Relaxed structures from a DFT study of Mg on Ga's site next to interstitial Li in GaAs (F-43m)

They can include metastable forms, forms that only their symmetry keeps from distorting, and reference structures, such as a clean host or a free molecule. Many lattices were held, and may come from another functional. Learned potentials proposed many of the starting structures, and made any amorphous part.

A supercell with the defect (108 As, 107 Ga, 1 Li and 1 Mg atoms), relaxed in r2SCAN:
217
Lattice="0 0 -17.0037 17.0042 0 0 0 -17.0043 0" pbc="T T T"
Ga 5.661 -11.342 -16.999
Ga 2.831 -8.506 -17
Ga 14.176 -2.837 -16.999
As 1.482 -15.651 -15.653
As 7.08 -15.588 -15.588
As 12.733 -15.611 -15.609
As 4.244 -12.754 -15.586
As 9.908 -12.746 -15.595
As 15.555 -12.696 -15.645
As 1.424 -9.925 -15.577
As 7.082 -9.916 -15.589
As 12.723 -9.888 -15.596
As 4.251 -7.085 -15.588
As 9.912 -7.079 -15.591
As 15.589 -7.085 -15.587
As 1.418 -4.251 -15.588
As 7.09 -4.26 -15.59
As 12.752 -4.254 -15.589
As 4.276 -1.442 -15.59
As 9.911 -1.425 -15.583
As 15.595 -1.416 -15.593
Mg 0.091 -14.173 -14.167
Ga 5.659 -14.17 -14.17
Ga 11.289 -14.17 -14.169
Li 14.204 -14.168 -14.173
Ga 8.491 -11.334 -14.168
Ga 14.158 -11.274 -14.2
Ga 0.003 -8.503 -14.17
Ga 5.68 -8.487 -14.168
Ga 11.323 -8.482 -14.169
Ga 2.835 -5.668 -14.17
Ga 8.502 -5.668 -14.17
Ga 14.172 -5.669 -14.17
Ga 11.323 -2.855 -14.171
Ga 0.002 -2.834 -14.169
Ga 5.68 -2.849 -14.172
Ga 2.857 -0.013 -14.204
Ga 8.49 -0.003 -14.172
Ga 2.858 -11.323 -14.136
Ga 14.157 -0.063 -14.139
As 4.243 -15.586 -12.755
As 7.08 -12.752 -12.753
As 9.911 -9.912 -12.757
As 1.418 -7.085 -12.752
As 7.09 -7.076 -12.75
As 12.752 -7.082 -12.751
As 4.251 -4.251 -12.753
As 15.588 -4.252 -12.753
As 1.423 -1.411 -12.764
As 7.082 -1.419 -12.751
As 9.907 -15.595 -12.745
As 15.551 -15.647 -12.693
As 1.482 -12.687 -12.689
As 12.733 -12.73 -12.73
As 4.276 -9.893 -12.75
As 15.595 -9.92 -12.746
As 9.911 -4.258 -12.749
As 12.723 -1.449 -12.744
Ga 5.661 -16.999 -11.342
Ga 8.491 -14.169 -11.333
Ga 14.157 -14.201 -11.273
Ga 2.857 -14.136 -11.323
Ga 0.036 -11.321 -11.319
Ga 5.67 -11.331 -11.33
Ga 11.303 -11.303 -11.303
Ga 2.838 -8.499 -11.332
Ga 8.499 -8.496 -11.331
Ga 14.176 -8.5 -11.34
Ga 0.002 -5.669 -11.334
Ga 5.666 -5.665 -11.334
Ga 11.336 -5.668 -11.333
Ga 2.831 -2.83 -11.34
Ga 8.498 -2.835 -11.335
Ga 14.171 -2.843 -11.331
Ga 0.01 -0.031 -11.305
Ga 11.329 -0.007 -11.329
As 1.423 -15.577 -9.925
As 7.082 -15.589 -9.917
As 12.723 -15.597 -9.887
As 9.911 -12.757 -9.912
As 4.276 -12.75 -9.894
As 15.594 -12.748 -9.92
As 1.419 -9.895 -9.895
As 7.087 -9.915 -9.915
As 12.76 -9.914 -9.914
As 4.252 -7.082 -9.916
As 9.92 -7.084 -9.917
As 15.587 -7.084 -9.917
As 1.418 -4.25 -9.919
As 7.083 -4.25 -9.918
As 12.752 -4.253 -9.915
As 4.249 -1.415 -9.921
As 9.914 -1.421 -9.915
As 15.585 -1.433 -9.903
Ga 2.831 -17 -8.506
Ga 0.002 -14.171 -8.502
Ga 5.68 -14.168 -8.487
Ga 11.323 -14.169 -8.481
Ga 2.838 -11.333 -8.499
Ga 8.499 -11.331 -8.496
Ga 14.176 -11.341 -8.499
Ga 0.002 -8.489 -8.488
Ga 5.667 -8.5 -8.499
Ga 11.335 -8.499 -8.498
Ga 2.835 -5.666 -8.501
Ga 8.5 -5.667 -8.501
Ga 14.17 -5.669 -8.501
Ga 0.002 -2.845 -8.491
Ga 5.665 -2.832 -8.504
Ga 11.335 -2.836 -8.5
Ga 8.498 -0.002 -8.502
Ga 14.172 -0.005 -8.493
As 4.251 -15.588 -7.085
As 9.911 -15.591 -7.078
As 15.588 -15.587 -7.084
As 1.418 -12.752 -7.086
As 7.09 -12.75 -7.076
As 12.753 -12.752 -7.082
As 4.252 -9.916 -7.082
As 9.92 -9.917 -7.084
As 15.587 -9.917 -7.084
As 1.42 -7.078 -7.079
As 7.085 -7.084 -7.084
As 12.753 -7.084 -7.084
As 4.252 -4.25 -7.086
As 9.918 -4.252 -7.085
As 15.586 -4.256 -7.081
As 1.418 -1.417 -7.086
As 7.084 -1.419 -7.086
As 12.752 -1.421 -7.083
Ga 2.835 -14.171 -5.668
Ga 8.502 -14.17 -5.668
Ga 14.172 -14.171 -5.668
Ga 0.002 -11.336 -5.668
Ga 5.666 -11.334 -5.665
Ga 11.336 -11.333 -5.667
Ga 2.836 -8.502 -5.666
Ga 8.501 -8.501 -5.667
Ga 14.17 -8.501 -5.669
Ga 0.001 -5.669 -5.668
Ga 5.667 -5.668 -5.668
Ga 11.335 -5.668 -5.668
Ga 2.835 -2.835 -5.67
Ga 8.5 -2.835 -5.669
Ga 14.17 -2.836 -5.667
Ga 0.002 -0.002 -5.667
Ga 5.666 -0.003 -5.671
Ga 11.336 -0.003 -5.668
As 1.418 -15.588 -4.251
As 7.09 -15.59 -4.26
As 12.752 -15.589 -4.254
As 4.251 -12.753 -4.252
As 15.589 -12.754 -4.252
As 9.912 -12.75 -4.258
As 1.418 -9.919 -4.251
As 7.084 -9.918 -4.251
As 12.752 -9.916 -4.253
As 4.252 -7.086 -4.251
As 9.918 -7.085 -4.252
As 15.586 -7.081 -4.255
As 1.42 -4.258 -4.258
As 7.085 -4.252 -4.253
As 12.753 -4.252 -4.252
As 4.253 -1.42 -4.255
As 9.92 -1.419 -4.253
As 15.587 -1.42 -4.253
Ga 11.323 -14.171 -2.855
Ga 14.176 -17.001 -2.837
Ga 0.003 -14.17 -2.833
Ga 5.68 -14.172 -2.849
Ga 2.831 -11.34 -2.83
Ga 8.498 -11.335 -2.835
Ga 14.171 -11.332 -2.843
Ga 0.002 -8.493 -2.844
Ga 5.666 -8.504 -2.832
Ga 11.335 -8.501 -2.836
Ga 2.836 -5.671 -2.835
Ga 8.501 -5.669 -2.835
Ga 14.17 -5.668 -2.835
Ga 0.002 -2.849 -2.847
Ga 5.667 -2.837 -2.837
Ga 11.335 -2.838 -2.838
Ga 2.838 -0.004 -2.837
Ga 8.499 -0.006 -2.84
As 4.276 -15.591 -1.443
As 9.911 -15.583 -1.425
As 15.595 -15.594 -1.417
As 1.424 -12.763 -1.412
As 7.082 -12.751 -1.42
As 12.723 -12.744 -1.448
As 4.249 -9.921 -1.416
As 9.914 -9.915 -1.421
As 15.585 -9.904 -1.432
As 1.418 -7.086 -1.417
As 7.084 -7.086 -1.419
As 12.752 -7.083 -1.421
As 4.252 -4.254 -1.42
As 9.92 -4.253 -1.42
As 15.587 -4.253 -1.419
As 1.419 -1.442 -1.442
As 7.087 -1.421 -1.422
As 12.76 -1.423 -1.423
Ga 14.158 -14.141 -0.062
Ga 2.858 -14.204 -0.013
Ga 8.491 -14.172 -0.003
Ga 0.011 -11.306 -0.03
Ga 11.33 -11.33 -0.007
Ga 8.498 -8.502 -0.002
Ga 14.171 -8.494 -0.004
Ga 0.002 -5.668 -0.001
Ga 5.666 -5.671 -0.003
Ga 11.336 -5.669 -0.003
Ga 2.838 -2.837 -0.004
Ga 8.499 -2.841 -0.005
Ga 0.036 -0.017 -0.016
Ga 5.67 -0.006 -0.006
Ga 11.304 -0.033 -0.033
